According to SOGGA, TiWP<sub>2</sub> (titanium tungsten phosphide) (P-3m1) has a DOS near E<sub>F</sub> (about ±0.2 eV) of 0.388 states/eV per atom and a ⟨v<sub>F</sub>⟩ of 3.257 10⁵ m/s.
According to HSE06 hybrid DFT, intermetallic WMoRu (P4/nmm) (at the lattice parameters of NbMoRu) has a DOS near E<sub>F</sub> (about ±0.2 eV) of 0.422 states/eV per atom.
According to vdW-DF, In<sub>4</sub>NSb<sub>3</sub> (P3m1) has a DOS near E<sub>F</sub> (about ±0.2 eV) of 0.246 states/eV per atom.
According to r2SCAN meta-GGA, intermetallic Au<sub>2</sub>Al (C2/m) has a DOS near E<sub>F</sub> (about ±0.2 eV) of 0.229 states/eV per atom.
According to r2SCAN+SOC, W<sub>2</sub>RhC (tungsten rhodium carbide) (P6<sub>3</sub>/mmc) has a DOS near E<sub>F</sub> (about ±0.2 eV) of 0.546 states/eV per atom.
At the rSCAN level, TaCo<sub>2</sub>As<sub>2</sub> (tantalum cobalt arsenide) (P-3m1) (at the lattice parameters of TaCo<sub>2</sub>P<sub>2</sub>) shows a DOS near E<sub>F</sub> (about ±0.2 eV) of 0.481 states/eV per atom.
According to optB88-vdW, intermetallic MoRu<sub>7</sub> (Fmm2) has a DOS near E<sub>F</sub> (about ±0.2 eV) of 0.777 states/eV per atom.
According to HSE06 hybrid DFT, ordered HgS<sub>0.75</sub>Se<sub>0.25</sub> (I4/mmm) has a DOS near E<sub>F</sub> (about ±0.2 eV) of 0.351 states/eV per atom.
According to rev-vdW-DF2, Nb<sub>2</sub>S (niobium sulfide) (P4/nmm) (uniaxial [110] strain of +2%) has a DOS near E<sub>F</sub> (about ±0.2 eV) of 0.646 states/eV per atom, a strain energy per atom of 4.542 meV atom⁻¹ and a uniaxial normal stress (compression negative) of 4.573 GPa.
According to r2SCAN+SOC, ZnPtSn (F-43m) has a DOS near E<sub>F</sub> (about ±0.2 eV) of 0.371 states/eV per atom and a ⟨v<sub>F</sub>⟩ of 10.87 10⁵ m/s.
According to MS-B86bl, intermetallic MgY<sub>2</sub> (P4/mmm) has a DOS near E<sub>F</sub> (about ±0.2 eV) of 1.313 states/eV per atom.
At the r2SCAN+SOC level, intermetallic Nb<sub>5</sub>Zn (P-62m) (at the lattice parameters of Zr<sub>5</sub>Zn) shows a DOS near E<sub>F</sub> (about ±0.2 eV) of 1.334 states/eV per atom.
At the HSE06 hybrid DFT level, B2 CoGa (Pm-3m) shows a DOS near E<sub>F</sub> (about ±0.2 eV) of 0.272 states/eV per atom and a ⟨v<sub>F</sub>⟩ of 6.131 10⁵ m/s.
At the DFT-LDA level, intermetallic Ca<sub>4</sub>Pd (Pm-3m) shows a DOS near E<sub>F</sub> (about ±0.2 eV) of 0.680 states/eV per atom.
According to HSE06 hybrid DFT, CaCu<sub>2</sub>P<sub>2</sub> (calcium copper phosphide) (I4/mmm) has a DOS near E<sub>F</sub> (about ±0.2 eV) of 0.123 states/eV per atom.
At the DFT-LDA level, ordered Sn<sub>0.5</sub>Si<sub>0.125</sub>Ge<sub>0.375</sub> (Pmm2) (under +2.25% shear between [001] and [100]) shows a DOS near E<sub>F</sub> (about ±0.2 eV) of 0.125 states/eV per atom, a strain energy per atom of 1.465 meV atom⁻¹ and a tangential stress of 0.775 GPa.